Computed values

Q: What does PBEsol on HSE06 geometries give for interstitial C in monoclinic HfO2 [P21/c] (charge +1, spin 1/2, about C1 symmetry, nucleus: Hf with 7 O at 2.04 to 2.32 Å, 3.35 Å from the atom with the most spin) (remark: the isotropic part lacks core polarization)?
A: The isotropic ¹⁷⁷Hf hyperfine coupling a is 17.7 MHz and the axial ¹⁷⁷Hf hyperfine coupling b (A∥ = a + 2b) is 1.31 MHz.